r2SCAN + spin-orbit coupling + Boltzmann transport with a constant mean free path gives AlPtY (Pnma, #62) (relaxed using the r2SCAN functional, b the shortest axis and c the longest) (remark: not checked against measurements) a three-axis average of the transverse orbital MR at a field-mean free path product of 100 T nm of 2.3 %, a three-axis average of the transverse orbital MR at a field-mean free path product of 1000 T nm of 53 %, an orbital Δρ∥/ρ0 averaged over three axes at Bℓ = 100 T·nm of 0.65 % and an orbital Δρ∥/ρ0 averaged over three axes at Bℓ = 1000 T·nm of 12 %.

transition-state theory on rev-vdW-DF2//r2SCAN+rVV10 gives the reaction O-H* + Hf(NO3)4 → O-Hf(NO3)3* + HNO3 on amorphous TiO2 film surface with an areal OH density of 4.1/nm² (lateral cell area 1.46 nm², under 10 Pa of gas) (remark: this method missed its lab check on sticking probabilities; one patch of a glass that a learned potential made) an Arrhenius Ea of the reaction from the adsorbed state at 250 °C of 0.69 eV, a base-10 logarithm of the unimolecular rate constant from the adsorbed state in s⁻¹ at 250 °C of 6.8, a log10 of the reverse rate constant in s⁻¹ at 250 °C of 11.6 and a log10 of the reaction probability per surface collision at 250 °C of -1.0.

HSE06 ΔSCF on r2SCAN+rVV10 geometries predicts that a surface C atom (bonded to 4 C; 1.8 Å below the surface's top heavy atom; one of 8 alike) of diamond(100)-(2×1), with one H on each dimer atom has a C 1s binding energy (referenced to the vacuum level, calibrated to one measured line) of 288.03 eV.

LAK on r2SCAN geometries gives an O atom (bonded to 2 In and 2 Zn at 1.97 to 2.29 Å) in amorphous In-Ga-Zn-O (In:Ga:Zn = 4:1:1) (pristine structure from quench run 2) (remark: such values missed their lab check; a learned potential made the glass; the sign means little, as η is near 1) a NQCC C_Q for ¹⁷O of -2.96 MHz.

HSE06-D3(BJ)//r2SCAN+rVV10 with a ωB97M-V cluster correction gives the reaction AsH2C(CH3)3(g) → AsHC(CH3)3* + H* (dissociative adsorption) at the two atoms of one dimer (bare Ge and bare Ge) on otherwise H-terminated Ge(001)-(2×1) (in-plane supercell area 2.56 nm²) (remark: not checked against measurements) an energy of adsorption before reaction, with negative values for bound states of -1.29 eV and an E_rxn (product vs. separated reactants) of -2.20 eV.

RPBE ΔSCF on r2SCAN+rVV10 geometries predicts that a surface Ir atom (bonded to 9 Ir, and to O of the adsorbate; 1.2 Å below the adsorbate-free surface's top heavy atom) beside intact adsorbed H2O2 on Ir(111) slab with a p(2×2) array of O adatoms in threefold fcc positions (¼ monolayer) (surface coverage 0.98 nm⁻²) (remark: at best metastable, as a reacted form is lower) has an EB(Ir 4f7/2) (EF = 0, calibrated to one experimental line) of 60.46 eV and a binding energy offset of the iridium 4f7/2 photoemission peak from the substrate's own peak of -0.35 eV.

r2SCAN+rVV10 gives a short-circuited capacitor of tetragonal P4mm BaTiO3(001) with O-terminated RuO2(110) electrodes (11 cation planes thick, ending in BaO, rutile RuO2 strained to fit the film, single domain) (remark: this method missed its lab check; an interface reacted; sensitive to spin; includes any change in the interface's bonding) a switching-induced shift of the electron injection barrier (P away from minus toward the electrode) of 0.04 eV, a ΔφBn on switching P from pointing toward the electrode to pointing away from it, scaled to the thick-film limit of 0.06 eV and a screening length λ_eff of 0.007 Å.

ωB97M-V//ωB97X-D3(BJ) predicts that the gas-phase ion-pair formation e⁻ + BH(NEt2) → B(NEt2)⁺ + H⁻ + e⁻ (remark: not checked against measurements) has a minimum energy thermochemically required for the reaction at 0 K of 10.11 eV.

rev-vdW-DF2//r2SCAN+rVV10 gives the reaction H2(g) + CH3* → H* + CH4(g) (exchange with a surface group; the molecule's H atom bonds to the surface group's C atom, and the rest of the molecule stays on the surface) at a surface Ga atom on otherwise clean GaAs(110) (a neighbouring As bears H, 1.35 nm² cell) (remark: not checked against measurements) an energy of adsorption before reaction, with negative values for bound states of -0.06 eV, a reaction energy with both reactants and products at infinite separation of -0.04 eV, an energy of reaction from isolated reactants to adsorbed products, before any product desorbs of -0.19 eV and an energy cost of desorbing the gaseous product from the surface of 0.16 eV.

DFT-HSE06 gives Er on Hf's site in HfZrO4 (P-1) (an ordered alloy, with the pure elements as reservoirs) (remark: a hybrid suits this metal reservoir poorly; the guest's 4f shell is frozen; not checked against measurements) a formation energy for EF in the middle of the band gap of 1.10 eV, a favored charge state for the Fermi level at the gap center of -1 e, a defect formation energy ΔHD,q (q = +1, EF = EV) of 2.11 eV and a defect formation energy ΔHD,q (q = -1, EF = EV) of 3.83 eV.

rev-vdW-DF2 gives an ordered monolayer of the thiol C12H10S (R-SH → RS* + ½ H2, R = biphenyl-4-yl) on bare W(110) (4.04 molecules per nm², 2 per cell) (remark: this kind of calculation missed its lab check; such tilts were far too large) a mean polar angle of the tail axes w.r.t. the surface normal of 30 degrees.

DFT-PBEsol gives Hf0.5Zr0.5O2, orthorhombic, space group Pbcn (No. 60) (on a (001) polar-phase template at -2% epitaxial strain, in its own energetically favored orientation, one Hf16Zr16O64 quasirandom configuration) (remark: not checked against measurements) a shortest pseudocubic lattice parameter of 4.934 Å, a second-longest pseudocubic lattice parameter of 5.137 Å and a longest edge of the pseudocubic cell of 5.727 Å.

transition-state theory on HSE06-D3(BJ)//r2SCAN+rVV10 predicts that the reaction C2H4(g) → C2H4* (addition to dangling bonds; one C atom bonds to each site) at two neighbouring top atoms (bare C and bare C) on 4H-SiC(000-1) with H on all other sites (in-plane supercell area 0.98 nm²) (remark: r2SCAN+rVV10 missed its lab check on barriers; a spin crossing wasn't calculated; its electronic state is in doubt) has a log10(rate/s⁻¹) per free site from the gas at 1 Torr, 1100 °C of 3.0, a log10(rate/s⁻¹) per free site from the gas at 1 Torr, 1350 °C of 3.0 and a log10(rate/s⁻¹) per free site from the gas at 1 Torr, 1600 °C of 3.0.

DFT-PBEsol gives randomly placed O atoms on C sites in WC (P-6m2) (11.8 per 100 lattice sites, or 24% of the C sites) a root-mean-square displacement of atoms from their ideal lattice positions of 0.11 Å and a largest principal strain against the perfect crystal at equal volume (in any cell, uncertain by up to 2 points) of 1.5 %.

r2SCAN ΔSCF on r2SCAN+rVV10 geometries predicts that a C atom (in C8H11O2Si; bonded to H and 2 C; one of 5 alike) of the adsorbed product of the step Si-H* + SiPh(OMe)3 → Si-SiPh(OMe)2* + MeOH on (2×1)-reconstructed Si(100) surface with each dimer atom capped by one H (surface coverage 0.85 nm⁻²) (remark: not checked against measurements; the product may have lower forms; less sure, as electrons probably drifted into a level that the hole pulls down) has a core-level C 1s binding-energy shift (relative to C bonded to H and 2 C in gaseous SiPh(OMe)3, 1.39 and 1.40 Å from its heavy neighbours) of -0.79 eV and a final-state (screening) part of the C 1s shift (relative to C bonded to H and 2 C in gaseous SiPh(OMe)3, 1.39 and 1.40 Å from its heavy neighbours) of -1.19 eV.

ωB97M-V//ωB97X-D3(BJ) predicts that the gas-phase dissociation AlMe3(PH3)⁻ → AlMe3⁻ + PH3 (remark: not checked against measurements; the ion is at best metastable; a dipole-bound anion wouldn't show in this basis) has a D(0 K) of 0.32 eV.